tetragonal WTiTe8 [P422], +1.2% equibiaxial strain in (001) | MACE-MPA-0 (machine-learned potential) | total energy per atom referenced to zero strain: 2.451 meV/atom | mean in-plane stress σ_∥ (positive = tensile): 1.069 GPa
hexagonal Zr3Si3N8 [P-6], +0.8% equibiaxial strain in (0001) | GGA-PBE | total energy per atom referenced to zero strain: 1.303 meV/atom | mean in-plane stress σ_∥ (positive = tensile): 2.294 GPa